r²SCAN+rVV10 run on C14H14N2O [P-1] finished: ΔE_f = -0.1 eV/atom